DFT results

CoNi2Al3 (space group P-3m1), Zn on the Al site (next to 2 Co and 6 Ni), 1 in 18 | PBEsol | a-axis length 4.029 Å | lattice parameter c 4.942 Å | average distance from the impurity site to the 8 nearest atoms 2.493 Å | volume change per atom -0.084 %
Ta2O5 (tantalum pentoxide) (space group Cmmm) | r2SCAN | a-axis length 3.845 Å | unit cell dimension b 13.06 Å | lattice parameter c 3.865 Å
zinc-blende cadmium sulfide (space group F-43m), Cl on the S site, 1 in 16 | PBEsol | a-axis length 5.872 Å | average distance from the impurity site to the 4 nearest atoms 2.758 Å | volume change per atom 1.828 %
wurtzite InN (space group P63mc) | PBE | a-axis length 3.580 Å | lattice parameter c 5.789 Å [experiment: a = 3.533, c = 5.692 Å]